First-principles data

BaTiO₃ perovskite, Ba site shared with 1 La and 1 K per 8 formula units, stress-free monoclinic cell (Cm), most stable ordering examined, a ≤ b ≤ c in pseudocubic notation, constant-strain values for one domain at 0 K by DFT (PBEsol) (remark: the same calculation in r2SCAN+rVV10 missed its lab check; functionals disagree over twofold along one direction; the cell is polar, so this may be a frozen ferroelectric's response) -> smallest principal value of the zero-frequency dielectric tensor 45.6, intermediate principal value of the static permittivity tensor 99.4, largest principal static dielectric constant 113
perovskite phase of KTaO₃, (111) film at 0% biaxial strain, space group Pm-3m, pseudocubic axes a ≤ b ≤ c, single domain at 0 K and fixed strain by DFT-LDA (remark: the same calculation in r2SCAN+rVV10 missed its lab check; the soft mode is very sensitive to the pseudopotentials) -> smallest principal value of the zero-frequency dielectric tensor 157, intermediate principal value of the static permittivity tensor 160, largest principal static dielectric constant 160
Ruddlesden-Popper phase Ba₄Ti₃O₁₀, monodomain I4/mmm phase under (001) epitaxial strain of -2%, referred to ideal Ruddlesden-Popper axes a ≤ b, fixed-strain response at 0 K by DFT-LDA (remark: the same calculation in r2SCAN+rVV10 missed its lab check; functionals disagree on whether it's polar; the soft mode is very sensitive to the pseudopotentials) -> smallest principal value of the zero-frequency dielectric tensor 53.5, intermediate principal value of the static permittivity tensor 128, largest principal static dielectric constant 128
coherent periodic TiO₂/HfO₂ multilayer in the anatase structure with (100)-oriented layers, 2 and 2 cation planes in turn, stress-free, space group P2/c, the ideal anatase cell's axes, single domain at 0 K and fixed strain by DFT (PBEsol) (remark: the same calculation in r2SCAN+rVV10 missed its lab check; functionals give different space groups) -> smallest principal value of the zero-frequency dielectric tensor 20.0, intermediate principal value of the static permittivity tensor 24.8, largest principal static dielectric constant 67.1
perovskite SrZrO₃ with 2 substitutional N_O and 1 V_O in 8 formula units, minimum-energy configuration among those sampled, fully optimized, P1 symmetry, a ≤ b ≤ c in pseudocubic notation, monodomain, clamped-cell response at 0 K by DFT (PBEsol) (remark: the same calculation in r2SCAN+rVV10 missed its lab check; the cell is polar, so this may be a frozen ferroelectric's response) -> smallest principal value of the zero-frequency dielectric tensor 30.0, intermediate principal value of the static permittivity tensor 34.7, largest principal static dielectric constant 46.8
Ruddlesden-Popper Ca4Zr3O10, (001) film at -2% biaxial strain, space group P21/c, the ideal Ruddlesden-Popper cell's axes a ≤ b, single domain at 0 K and fixed strain by DFT-LDA (remark: not checked against measurements; the Ruddlesden-Popper cell can't hold tilts that may lower it) -> smallest principal value of the zero-frequency dielectric tensor 23.0, intermediate principal value of the static permittivity tensor 27.8, largest principal static dielectric constant 45.8
rutile TiO₂ supercell (16 formula units) with 1 Gd and 1 Ta substituting for Ti atoms, most stable configuration found, fully relaxed cell, monoclinic Cm, parent rutile axes with a ≤ b, monodomain, constant strain, T = 0 K by DFT-LDA (remark: the same calculation in r2SCAN+rVV10 missed its lab check; the rutile cell can't hold a distortion that may lower it; a very soft mode makes the permittivity uncertain along one axis; functionals disagree on how polar it is; the cell is polar, so this may be a frozen ferroelectric's response; undoped rutile TiO2 comes out much too soft) -> smallest principal value of the zero-frequency dielectric tensor 169, intermediate principal value of the static permittivity tensor 415, largest principal static dielectric constant 1110
rutile TiO2 with 1 Sc for Ti and 1 Cl for O in 16 formula units, lowest arrangement found, stress-free, space group Cm, the ideal rutile cell's axes a ≤ b, single domain at 0 K and fixed strain by DFT (PBEsol) (remark: the same calculation in r2SCAN+rVV10 missed its lab check; the rutile cell can't hold a distortion that may lower it; the cell is polar, so this may be a frozen ferroelectric's response; undoped rutile TiO2 comes out much too soft) -> smallest principal value of the zero-frequency dielectric tensor 33.4, intermediate principal value of the static permittivity tensor 166, largest principal static dielectric constant 252
rock-salt SrO with 4 Ba for Sr in 16 formula units, one quasi-random cell, stress-free, space group P1, pseudocubic axes a ≤ b ≤ c, single domain at 0 K and fixed strain by DFT (PBEsol) (remark: the same calculation in r2SCAN+rVV10 missed its lab check) -> smallest principal value of the zero-frequency dielectric tensor 29.0, intermediate principal value of the static permittivity tensor 29.8, largest principal static dielectric constant 33.9
perovskite BaZrO₃ with 2 Zr replaced by Sn in a supercell of 8 formula units, one quasi-random cell, stress-free, space group Cmcm, pseudocubic axes a ≤ b ≤ c, single domain at 0 K and fixed strain by DFT-LDA (remark: the same calculation in r2SCAN+rVV10 missed its lab check) -> smallest principal value of the zero-frequency dielectric tensor 33.4, intermediate principal value of the static permittivity tensor 36.8, largest principal static dielectric constant 40.2
perovskite CaTiO₃ with 1 Ti replaced by C in a supercell of 8 formula units, stress-free cell, P1, pseudocubic setting a ≤ b ≤ c, monodomain state at 0 K, mechanically clamped by DFT-LDA (remark: the same calculation in r2SCAN+rVV10 missed its lab check; the cell is polar, so this may be a frozen ferroelectric's response; r2SCAN+rVV10 overestimates undoped CaTiO3's permittivity) -> smallest principal value of the zero-frequency dielectric tensor 58.8, intermediate principal value of the static permittivity tensor 72.5, largest principal static dielectric constant 95.8
perovskite phase of GdScO₃, film orientation: (111), biaxial strain: -2%, SG: P21/c, axes: pseudocubic a ≤ b ≤ c, T: 0 K, single domain, constant strain by r2SCAN+rVV10 with PBEsol's Born charges and ε∞ (remark: not checked against measurements) -> smallest principal value of the zero-frequency dielectric tensor 20.6, intermediate principal value of the static permittivity tensor 25.1, largest principal static dielectric constant 26.4
rutile TiO₂ supercell (16 formula units) with 2 Sc and 1 W substituting for Ti atoms, most stable configuration found, fully relaxed cell, monoclinic Cm, parent rutile axes with a ≤ b, monodomain, constant strain, T = 0 K by DFT-LDA (remark: the same calculation in r2SCAN+rVV10 missed its lab check; the rutile cell can't hold a distortion that may lower it; functionals disagree on how polar it is; the cell is polar, so this may be a frozen ferroelectric's response; undoped rutile TiO2 comes out much too soft) -> smallest principal value of the zero-frequency dielectric tensor 166, intermediate principal value of the static permittivity tensor 230, largest principal static dielectric constant 840
Ruddlesden-Popper Sr5Hf4O13, stress-free, space group Cmc21, the ideal Ruddlesden-Popper cell's axes a ≤ b, single domain at 0 K and fixed strain by DFT-LDA (remark: not checked against measurements) -> smallest principal value of the zero-frequency dielectric tensor 20.8, intermediate principal value of the static permittivity tensor 24.3, largest principal static dielectric constant 28.9
W-doped rutile TiO₂ (2 W on Ti sites and 1 Ti vacancy per 16 formula units), putative ground state (lowest found), stress-free, Fmm2, ideal rutile cell axes a ≤ b, single domain at 0 K, constant-strain (clamped) response by DFT (PBEsol) (remark: the same calculation in r2SCAN+rVV10 missed its lab check; a very soft mode makes the permittivity uncertain along one axis; functionals disagree on whether it's polar; the cell is polar, so this may be a frozen ferroelectric's response; undoped rutile TiO2 comes out much too soft) -> smallest principal value of the zero-frequency dielectric tensor 263, intermediate principal value of the static permittivity tensor 338, largest principal static dielectric constant 570
rocksalt MgO/ZnO (111) superlattice, alternating 2 and 1 cation layers, zero-stress cell, space group P-3m1, pseudocubic axes a ≤ b ≤ c, single domain, 0 K, constant strain by DFT (PBEsol) (remark: not checked against measurements; r2SCAN+rVV10 misses the rise in permittivity seen in real (Be,Mg)O films) -> smallest principal value of the zero-frequency dielectric tensor 12.8, intermediate principal value of the static permittivity tensor 14.9, largest principal static dielectric constant 14.9
perovskite NaTaO3, (111) film at -2% biaxial strain, space group P21/c, pseudocubic axes a ≤ b ≤ c, single domain at 0 K and fixed strain by r2SCAN+rVV10 with PBEsol's Born charges and ε∞ (remark: this method missed its lab check; its force constants are noisier than usual; the soft mode is very sensitive to the pseudopotentials) -> smallest principal value of the zero-frequency dielectric tensor 72.0, intermediate principal value of the static permittivity tensor 79.5, largest principal static dielectric constant 106
8-formula-unit perovskite BaZrO₃ cell containing 1 La and 1 Li in place of Ba atoms, minimum-energy configuration among those sampled, fully optimized, Pm symmetry, a ≤ b ≤ c in pseudocubic notation, monodomain, clamped-cell response at 0 K by DFT (PBEsol) (remark: the same calculation in r2SCAN+rVV10 missed its lab check; a very soft mode makes the permittivity uncertain along one axis; the cell is polar, so this may be a frozen ferroelectric's response) -> smallest principal value of the zero-frequency dielectric tensor 45.4, intermediate principal value of the static permittivity tensor 69.4, largest principal static dielectric constant 90.3